Within r²SCAN, an N vacancy near the interface of pseudomorphic Al0.25Ga0.75N on GaN(0001) (1.6 Å into the Al0.25Ga0.75N from interface 2, the N face, (000-1), of GaN against Al0.25Ga0.75N) (remark: one site in one model; one charge is only metastable; the same calculation in HSE06 missed its lab check) is found to have an ε(+3/+2) − E_VBM, GaN of -0.10 eV, an ε(+3/+1) − E_VBM, GaN of -0.11 eV, an ε(+2/+1) − E_VBM, GaN of -0.13 eV, an ε(+1/0) − E_VBM, GaN of 2.47 eV and an ε(0/-1) − E_VBM, GaN of 2.72 eV.
Within r2SCAN + harmonic transition-state theory, a dangling bond of C3≡Si• type near the SiO2/4H-SiC(11-20) interface (0.8 Å into the 4H-SiC from interface 1, total charge 0, reaction: Si-H + H2O → Si-OH + H2) (remark: one path at one site in one model; more than one step, with one saddle converged; the reactants have a lower arrangement; only H's modes are counted; no tunnelling; not checked against measurements) is found to have a H/D KIE for the forward step at 125 °C of 4.3 and a H/D KIE for the forward step at 400 °C of 2.6.
Within HSE, a N–In defect pair (N_O–In_Zn) in wurtzite ZnO in No. 186 (lowest-energy configuration for each charge state) (remark: not checked against measurements) is found to have a relaxation volume ΔV_rel of the 0 charge state of 7.6 Å^3, a rate of change of formation energy with (001) in-plane biaxial tensile strain at charge 0 of -79 meV/% and a strain coefficient of the formation energy for uniaxial stress along [100], tension positive, charge state q = 0 of -22 meV/%.
The reaction C(CH3)3* → H* + CH2C(CH3)2(g) (β-hydride elimination; the group's β H atom goes to a surface Sb atom that is bonded to its site) at two bonded surface atoms (Al-C(CH3)3 and bare Sb) on otherwise uncovered (110) surface of AlSb (cell cross-section 1.61 nm² parallel to the surface) was studied in RPBE//r2SCAN+rVV10 (remark: not checked against measurements), where its reaction energy including product desorption equals 0.80 eV, its ΔE_rxn (adsorbed products, before desorption) equals 1.30 eV and its energy needed to release the adsorbed product into the gas phase equals -0.50 eV.
Within RPBE//rev-vdW-DF2, *HCHO → *HCO + *H on Ni2Al3(10-11) (Al-terminated) (remark: the barrier may be too low, as DFT didn't follow the whole path) is found to have an activation barrier relative to the adsorbed reactant of 0.85 eV and a transition-state energy referenced to the vapor-phase reactant of -1.16 eV.
The reaction La(tfac)* + Cl* + Htfac(g) → La(tfac)2* + HCl(g) (tfac = trifluoroacetylacetonate) at a top La atom (originally bonded to 8 Cl) on LaCl3 (10-10) (simulation cell with a 1.96 nm² cross-section parallel to the surface) was studied in ωB97M-V//r2SCAN+rVV10 (remark: not checked against measurements), where its reaction energy for uptake of the ligand equals -0.44 eV.
A substitutional Sc atom (Sc_Ru) in Ru in No. 194 was studied in r²SCAN (remark: not checked against measurements), where its solution energy of Sc relative to bulk Sc equals -0.39 eV.
Within HSE06-D3(BJ)//r2SCAN+rVV10, the reaction Zr* + CH3SH(g) → Zr(SCH3)* + H* (on O) at a top Zr atom (originally bonded to 6 O) on bare monoclinic ZrO2(-111) (1.33 nm² cell) (remark: not checked against measurements) is found to have a reaction energy for uptake of the ligand of -1.95 eV.
The reaction Hf(HCOO)3* + F* → Hf vacancy + HfF(HCOO)3(g) at a top Hf atom (originally bonded to 6 F) on amorphous HfOF2 (a-HfOF2) (simulation cell with a 1.39 nm² cross-section parallel to the surface) was studied in r2SCAN+rVV10 (remark: not checked against measurements; one site of one small amorphous model), where its desorption energy of the etching product equals 4.19 eV.
Within r2SCAN+rVV10, the band of the Al-N stretch of NH bonded to Al and Hf (mixed with the bend of NH bonded to Al and Hf; twist of NH2 bonded to Al and Hf; one mode per cell) at the reacting site before the step N-H* + N-Hf(NH2)3* → (N)2Hf(NH2)2* + NH3 (earlier: HfCl4 binds at N-H and loses Cl as HCl, then NH3 replaces the grafted group's Cl with NH2, releasing HCl (three times)) on AlN(10-10) with 1 ML NH2 atop surface Al and 1 ML H atop surface N (one per site) (cell covering 0.9 square nanometres) is found to have an avg. bond length (stretching bonds) of 1.808 Å, a Cartesian IFC between the bonded atoms in the bond direction of 15.7 eV/Å² and a share of the assigned vibration in the band of 32 %.
O diffusion along the coincidence-site-lattice interface between Rh(111) and N-terminated WC-structured TaN(0001) (surface cell ratio 16:13, misorientation 13.9°, ε1 = 1.5% and ε2 = 1.5% in TaN) was studied in GGA-PBEsol (remark: the same calculation in r2SCAN missed its lab check; an idealized interface), where its energy barrier for interstitial oxygen migration parallel to [-101] equals 1.40 eV and its energy barrier for interstitial oxygen migration parallel to [1-21] equals 1.40 eV.
Within PBEsol ΔSCF on r2SCAN+rVV10 geometries, a Cl atom (in Cl3W; bonded to W, and to 2 Rh of the surface) of the adsorbed product of the step WCl4* → WCl3* + Cl* (earlier: WCl5 dissociates at its bond to Cl) on adsorbate-free Rh(111) (adsorbed at a surface density of 1.01 × 10¹⁴ per cm²) (remark: its lab check passed, but had no case like this; the product may have lower forms) is found to have a binding energy of the Cl 2p3/2 photoemission line (zero at the Fermi level, calibrated using one measured line) of 198.95 eV.